DFT results

formula; space group; case; method; remark; result
OH-terminated amorphous SiO2 (4.1 OH nm⁻²); -; "band of the symmetric Si-Cl stretch of Cl bonded to Si (mixed with the skeletal bend at SiH bonded to two Cl and O; one mode per cell) at the reacting site after the step O-H* + SiHCl3 → O-SiHCl2* + HCl, computational cell 1.5 nm² in area"; r2SCAN+rVV10; "such values missed their lab check in r2SCAN+rVV10; one small patch, and a learned potential made the glass; the product may have lower forms; less sure, as it couples to atoms that were held"; "harm. freq. 504 1/cm; harmonic wavenumber ν̃ of the deuterated analogue (D instead of H) 496 1/cm"
Si(100)-(2×1), with one H on each dimer atom; -; "band of the bend of CH bonded to two C and Ru (mixed with the C-C stretch of CH bonded to two C and Ru; the 4th highest in wavenumber of 6 such; 2 modes per cell) at the reacting site after the step Si-H* + RuCp2 → Si-Ru(C5H5)* + CpH, 1.2 nm² cell"; rev-vdW-DF2; the product may have lower forms; ω_harm (intensity-weighted mean) 982 1/cm
AlN(10-10), with one NH2 on each top Al and one H on each top N; -; "band of the C-H stretch of CH3 bonded to N (the highest in wavenumber of 3 such; 3 modes per cell) at the reacting site after the step N-H* + Hf(NMe2)4 → N-Hf(NMe2)3* + HNMe2, 0.9 nm² cell"; r2SCAN+rVV10; "noisy force constants; the product may have lower forms"; "ω_harm (intensity-weighted mean) 3088 1/cm; 0→1 transition wavenumber (Morse oscillator estimate) 2956 1/cm; harmonic wavenumber ν̃ of the deuterated analogue (D instead of H) 2281 1/cm"
B1 MgO; -; boron–hydrogen defect pair (B(Mg)–H(i)), charge 0, C3v symmetry, local vibrational mode: the 2nd highest of 4, a bend or wag of H across its bond to B, 2-fold degenerate; PBEsol at r2SCAN's lattice; -; harm. freq. 1148 1/cm
GaN(0001), with NH2 on three in four of the top Ga atoms and NH3 on the rest; -; "band of the antisymmetric N-H stretch of weakly hydrogen-bonded NH2 bonded to Ga (the higher in wavenumber of 2 such; 3 modes per cell), 1.0 nm² cell"; rev-vdW-DF2; the slab has an unscreened polarization field; ω_harm (intensity-weighted mean) 3447 1/cm
gaseous Co(CO)⁺; -; triplet, cation of: carbonylcobalt; ωB97X-D3(BJ); -; "harmonic vibrational wavenumber (mode 1 of 4, in increasing order) 305 1/cm; harmonic vibrational wavenumber (mode 2 of 4, in increasing order) 307 1/cm; harmonic vibrational wavenumber (mode 3 of 4, in increasing order) 367 1/cm; harmonic vibrational wavenumber (mode 4 of 4, in increasing order) 2313 1/cm"
gaseous TaOBr⁺; -; doublet, cation of: bromooxotantalum; ωB97X-D3(BJ); -; "harmonic vibrational wavenumber (mode 1 of 3, in increasing order) 205 1/cm; harmonic vibrational wavenumber (mode 2 of 3, in increasing order) 330 1/cm; harmonic vibrational wavenumber (mode 3 of 3, in increasing order) 1107 1/cm"
H-passivated Ge(100)-2×1 surface made up of H–Ge–Ge–H dimers; -; band of the Ge-H stretch of GeH bonded to three Ge (one mode per cell) at the reacting site before the step Ge-H* + SiMe3(NMe2) → Ge-NMe2* + SiHMe3, computational cell 1.3 nm² in area; r2SCAN+rVV10; -; "harm. freq. 2057 1/cm; 0→1 transition wavenumber (Morse oscillator estimate) 1976 1/cm; harmonic wavenumber ν̃ of the deuterated analogue (D instead of H) 1464 1/cm"
hydroxylated (0001) surface of α-Al2O3 at a bridging OH coverage of 15.3 nm⁻²; -; "band of the bend of OH bonded to two Al (the highest in wavenumber of 3 such; 6 modes per cell) at the reacting site before the step O-H* + Hf(MeCp)2Me(OMe) → O-Hf(MeCp)2(OMe)* + CH4, computational cell 1.4 nm² in area"; PBEsol; such values missed their lab check in r2SCAN+rVV10; ω_harm (intensity-weighted mean) 905 1/cm
β-Si3N4(0001) with 6.0 NH2 and 6.0 NH per nm²; -; "band of the wag of NH2 bonded to two Si (one mode per cell) at the reacting site before the step N-MoF5* + N2H4 → N-MoF4(NHNH2)* + HF (earlier: MoF6 binds at N-H and loses F as HF; one surface proton had also moved), 1.5 nm² cell"; rev-vdW-DF2; such values missed their lab check in r2SCAN+rVV10; harm. freq. 1236 1/cm
ordered Hf0.5Zr0.5O2; #7; aluminum–hydrogen defect pair (Al(Zr)–H(i)), polar orthorhombic phase, Hf and Zr in alternate (001) planes, charge -2, C1 symmetry, local vibrational mode: the 3rd highest of 3; RPBE at r2SCAN's lattice; -; ω_harm (96-site cell, 1 k-point) 1077 1/cm
4H-SiC; -; vacancy–hydrogen defect pair (V(C)–H(i)), 4H polytype, charge +1, Cs symmetry, local vibrational mode: the only one, mainly a stretch of Si-H; r2SCAN; "may depend on the cell's size and k-points; rough, as the stretch pulls hard on its neighbours"; "harm. freq. 1622 1/cm; ω_harm (defect H → D) 1178 1/cm"
gaseous NbF3⁺; -; doublet, cation of: niobium trifluoride; ωB97X-D3(BJ); -; "harmonic vibrational wavenumber (mode 1 of 6, in increasing order) 91 1/cm; harmonic vibrational wavenumber (mode 2 of 6, in increasing order) 180 1/cm; harmonic vibrational wavenumber (mode 3 of 6, in increasing order) 185 1/cm; harmonic vibrational wavenumber (mode 4 of 6, in increasing order) 783 1/cm; harmonic vibrational wavenumber (mode 5 of 6, in increasing order) 810 1/cm; harmonic vibrational wavenumber (mode 6 of 6, in increasing order) 810 1/cm"
gaseous CuClBr⁺; -; singlet, rearranged, cation of: bromochlorocopper; ωB97X-D3(BJ); -; "harmonic vibrational wavenumber (mode 1 of 3, in increasing order) 33 1/cm; harmonic vibrational wavenumber (mode 2 of 3, in increasing order) 266 1/cm; harmonic vibrational wavenumber (mode 3 of 3, in increasing order) 443 1/cm"
zinc-blende GaP; -; phosphorus self-interstitial (P(i)), charge +1, Cs symmetry, local vibrational mode: the 2nd highest of 6 found about its light atoms, mainly a stretch of Ga-P; RPBE at r2SCAN's lattice; further local modes may be missing; ω_harm (64-site cell, 1 k-point) 449 1/cm
gaseous [(CuCl)2]⁻; -; doublet, rearranged, anion of: copper monochloride dimer; ωB97X-D3(BJ); -; "harmonic vibrational wavenumber (mode 1 of 6, in increasing order) 62 1/cm; harmonic vibrational wavenumber (mode 2 of 6, in increasing order) 100 1/cm; harmonic vibrational wavenumber (mode 3 of 6, in increasing order) 104 1/cm; harmonic vibrational wavenumber (mode 4 of 6, in increasing order) 202 1/cm; harmonic vibrational wavenumber (mode 5 of 6, in increasing order) 275 1/cm; harmonic vibrational wavenumber (mode 6 of 6, in increasing order) 387 1/cm"
bare Co(0001); -; "band of the in-plane vibration of H bonded to three Co (the lower in wavenumber of 2 such; one mode per cell) at the reacting site after the step EtSH → SEt* + H* (EtSH dissociates at a bond to H), 0.8 nm² cell"; rev-vdW-DF2; "such values missed their lab check in r2SCAN+rVV10; the product may have lower forms"; harm. freq. 877 1/cm
monoclinic ZrO2; -; carbon–hydrogen defect pair (C(O)–H(i)), charge -1, at a 4-fold site of O, C1 symmetry, local vibrational mode: the highest of 2, mainly a stretch of C-H; RPBE at r2SCAN's lattice; the structure may be metastable in r2SCAN; harm. freq. 2910 1/cm
gaseous Si(OH)⁺; -; singlet, cation of: hydroxosilicon; ωB97X-D3(BJ); -; "harmonic vibrational wavenumber (mode 1 of 4, in increasing order) 388 1/cm; harmonic vibrational wavenumber (mode 2 of 4, in increasing order) 393 1/cm; harmonic vibrational wavenumber (mode 3 of 4, in increasing order) 1145 1/cm; harmonic vibrational wavenumber (mode 4 of 4, in increasing order) 3851 1/cm"
(2×1)-reconstructed Si0.5Ge0.5(100) surface with each dimer atom capped by a single H; -; band of the bend of GeH bonded to Ge and two Si (2 modes per cell) at the reacting site after the step Si-H* + MoO2Cl2 → Si-MoO2Cl* + HCl, computational cell 1.2 nm² in area; rev-vdW-DF2; "one random arrangement of the alloy; the product may have lower forms"; ω_harm (intensity-weighted mean) 534 1/cm
gaseous Rh(NO); -; name: nitrosylrhodium; ωB97X-D3(BJ); -; "harmonic vibrational wavenumber (mode 1 of 3, in increasing order) 147 1/cm; harmonic vibrational wavenumber (mode 2 of 3, in increasing order) 708 1/cm; harmonic vibrational wavenumber (mode 3 of 3, in increasing order) 1890 1/cm"
gaseous CHF2⁻; -; singlet, anion of: difluoromethyl radical; ωB97X-D3(BJ); -; "harmonic vibrational wavenumber (mode 1 of 6, in increasing order) 456 1/cm; harmonic vibrational wavenumber (mode 2 of 6, in increasing order) 728 1/cm; harmonic vibrational wavenumber (mode 3 of 6, in increasing order) 871 1/cm; harmonic vibrational wavenumber (mode 4 of 6, in increasing order) 1268 1/cm; harmonic vibrational wavenumber (mode 5 of 6, in increasing order) 1323 1/cm; harmonic vibrational wavenumber (mode 6 of 6, in increasing order) 2749 1/cm"
gaseous POI2⁻; -; singlet, anion of: diiodooxophosphorus; ωB97X-D3(BJ); -; "harmonic vibrational wavenumber (mode 1 of 6, in increasing order) 66 1/cm; harmonic vibrational wavenumber (mode 2 of 6, in increasing order) 158 1/cm; harmonic vibrational wavenumber (mode 3 of 6, in increasing order) 197 1/cm; harmonic vibrational wavenumber (mode 4 of 6, in increasing order) 311 1/cm; harmonic vibrational wavenumber (mode 5 of 6, in increasing order) 342 1/cm; harmonic vibrational wavenumber (mode 6 of 6, in increasing order) 1245 1/cm"
m-HfO2; -; carbon–hydrogen defect pair (C(O)–H(i)), charge +3, at a 3-fold site of O, C1 symmetry, local vibrational mode: the 2nd highest of 5, a bend or wag of H across its bond to C; r2SCAN; -; "harm. freq. 1292 1/cm; ω_harm (¹²C → ¹³C at the defect's C) 1291 1/cm; harmonic wavenumber after ¹⁶O → ¹⁸O isotopic substitution of one oxygen atom 1.43 Å from the defect's carbon 1290 1/cm"